## NiAs-type PdTe, (21-30) surface plane
DFT (r2SCAN) results
specific surface energy: 0.5 J/m2